compound	space group	case	theory	remark	result
palladium diselenide	P6_3/mmc, no. 194	-	r2SCAN+rVV10	-	formation energy from the elements -0.04 eV per atom
Mo2Ag2CuAl3 intermetallic	P4mm, no. 99	-	hybrid DFT (HSE06)	-	formation energy from the elements 0.14 eV per atom
Ba3Al2In4 intermetallic	C2/m, no. 12	P = 1.5 GPa	hybrid DFT (HSE06)	-	density of electronic states g(E) within roughly 0.2 eV on either side of the Fermi level 0.371 states/eV per atom
lutetium sesquisulfide	Pnma, no. 62	-1% uniaxial deformation along [001]	DFT (PBEsol)	-	average volume per atom 19.5 A^3/atom
barium nickel palladium phosphide (Ba2Ni3PdP8)	P-4m2, no. 115	-	DFT (r2SCAN)	-	crystal density 5.283 g/cm³; avg. NN distance r_NN 2.370 Å; lattice parameter along the a axis 6.592 Å; unit-cell edge length c 5.822 Å; mean Pd-site bond distance (CN = 4) 2.355 Å
LuMg3N3O3Ti2	C2/m, no. 12	-	DFT (r2SCAN)	-	average volume per atom 10.3 A^3/atom
ordered Ta0.5Nb0.5VS3	R3, no. 146	-	DFT (r2SCAN)	doubtful: it includes the strain energy of another functional's geometry	formation energy from the elements -1.09 eV per atom
MgZnSeTe	Cc	-	DFT (PBEsol)	-	formation energy from the elements -0.75 eV per atom